Simulation summary

Compound	Space group	System	Theory	Remark	Result
SiH2Cl2 adsorbed on TiN(111), with a full layer of F in the places of the next N	-	coverage 1.08 per nm², intact	r²SCAN+rVV10	not checked against measurements; an idealized termination	E_ad (negative values indicate attraction to the surface) -0.32 eV
B1 lead sulfide	-	interstitial fluorine, μ_i = μ_i(pure element) for every species	rev-vdW-DF2 with HSE06 band edges	a lower state may be missing; not checked against measurements	defect formation energy with E_F halfway between the VBM and CBM -2.54 eV; most stable charge state with the Fermi level at midgap -1 e
amorphous In-Ga-Zn-O (In:Ga:Zn = 2:3:1)	-	O atom (bonded to 1 In, 1 Ga and 1 Zn; 3.45 Å from the defect) at an O vacancy (charge +2; the missing O was bonded to 2 Ga and 1 Zn; nearest metals Zn at 2.2 Å, In at 2.5 Å, Ga at 2.7 Å, Ga at 3.0 Å and Zn at 3.2 Å)	HSE06 on r²SCAN geometries	such values missed their lab check; a learned potential made the glass	¹⁷O C_Q -2.48 MHz
diamond cubic silicon	-	tin–zinc complex (Sn_Si–Zn_Si), charge-state-specific ground-state geometry	DFT-HSE06	the spin is unsure	Fermi level above E_V at which the stable charge state changes between 0 and -1, for a hydrostatic volume change of -1.5% 0.472 eV; Fermi level above E_V at which the stable charge state changes between 0 and -1, for a hydrostatic volume change of +1.5% 0.467 eV; charge transition level ε(0/-1) relative to the VBM at -2% biaxial strain in the (001) plane, most favorable defect orientation 0.507 eV; charge transition level ε(0/-1) relative to the VBM at +2% biaxial strain in the (001) plane, most favorable defect orientation 0.368 eV; CTL (0/-1) from the valence band edge at -1% strain, [110] uniaxial loading, most favourable orientation 0.466 eV; CTL (0/-1) from the valence band edge at +1% strain, [110] uniaxial loading, most favourable orientation 0.454 eV
V_N near the interface of coherently strained Al0.5Ga0.5N on GaN(0001)	-	6.1 Å into GaN from interface 2, N-face GaN (000-1) / Al0.5Ga0.5N, 4-fold Ga coordination	DFT-HSE06	one site in one model; a metastable level; this method missed its lab check	trap energy E_T − E_V for the +3/+2 transition, with respect to the GaN valence band 0.52 eV; E_C − E_t (+3/+2, GaN) 2.69 eV; trap energy E_T − E_V for the +3/+2 transition, with respect to the Al0.5Ga0.5N valence band 0.75 eV; E_C − E_t (+3/+2, Al0.5Ga0.5N) 3.40 eV; trap energy E_T − E_V for the +2/+1 transition, with respect to the GaN valence band 0.42 eV; E_C − E_t (+2/+1, GaN) 2.79 eV
Ge(111) whose top-layer Ge atoms each carry one H	-	etch step Br2(g) → Br (on a further Ge) + Br (on the site's own Ge), with the surface's Ge-Ge and Ge-Ge (the named bond) parted (the first reaction of Br2 near the Ge-Ge back bond of (*Ge)2GeBr2; once the site has reacted with 1 HBr), simulation cell with a 1.25 nm² cross-section parallel to the surface	rev-vdW-DF2//r²SCAN+rVV10	not checked against measurements	reactant adsorption energy before reaction (negative means binding) -0.48 eV; ΔE from the separated reactants to the product -0.36 eV
monoclinic hafnium oxide	P2_1/c, #14	barium–tungsten complex (Ba_Hf–W_Hf), charge +1, spin 1/2, about C1 symmetry, nucleus: Hf with 7 O at 1.97 to 2.62 Å, 2.25 Å from the atom with the most spin	r²SCAN on HSE06 geometries	a lower, rearranged state exists; the isotropic part lacks core polarization	¹⁷⁷Hf isotropic hyperfine parameter a_iso -21.7 MHz; ¹⁷⁷Hf anisotropic hyperfine parameter b (A∥ = a + 2b) 0.48 MHz
bare MgO(100) surface	-	C atom (in a molecule with no bond to the surface; bonded to 3 H and N; one of 6 alike) of intact adsorbed HfCp(NMe2)3, adsorbate coverage of 0.71 per nm²	HSE06 ΔSCF on r²SCAN+rVV10 geometries	not checked against measurements	ΔBE(C 1s) vs. C bonded to 3 H and 1 N in HfCp(NMe2)3(g) -0.28 eV
baddeleyite (zirconia)	-	magnesium–tantalum complex (Mg_Zr–Ta_Zr), charge 0, spin 1/2, about C1 symmetry, nucleus: O with 3 Zr at 2.06 to 2.22 Å, 2.64 Å from the atom with the most spin	r²SCAN on HSE06 geometries	this charge is never the stable one; in a test radical the isotropic part was over 25% off the all-electron value	isotropic hyperfine parameter a for ¹⁷O -18.3 MHz; anisotropic ¹⁷O hyperfine coupling constant b (A∥ = a + 2b) -13.5 MHz
O vacancy with added H near the Al2O3/Ga-terminated GaAs(001) interface	-	0.1 Å into the amorphous Al2O3 from interface 1, the upper cation-terminated (001) face of GaAs against Al2O3	DFT-HSE06	one site in one model; includes a wider rearrangement of the stack; its depth differs with its charge; this method missed its lab check	trap energy E_T − E_V for the +3/+1 transition, with respect to the GaAs valence band 1.05 eV
c-boron nitride	-	chromium on the boron site, charge +1, spin 1, about Td symmetry, nucleus: B with 4 N at 1.56 to 1.57 Å, 4.43 Å from the atom with the most spin, mean of 12 alike	DFT-HSE06	in a test radical the isotropic part was over 25% off the all-electron value	smallest-magnitude principal value of the ¹¹B hyperfine tensor -0.26 MHz; principal ¹¹B hyperfine coupling constant with the second-largest absolute value -0.32 MHz; largest-magnitude principal value of the ¹¹B hyperfine tensor 0.54 MHz; core-polarization correction to the ¹¹B Fermi-contact hyperfine coupling 0.00 MHz
In2O3 (amorphous)	-	In atom (bonded to 6 O; 3.50 Å from the defect) at an O vacancy (charge 0; the missing O was bonded to 3 In; nearest metals In at 1.8 Å, In at 2.0 Å, In at 2.6 Å, In at 3.5 Å and In at 3.8 Å)	DFT-r2SCAN	such values missed their lab check, which had only other elements; a learned potential made the glass; the structure isn't a minimum in HSE06	¹¹⁵In quadrupolar coupling constant C_Q -189 MHz; quadrupole asymmetry parameter η 0.58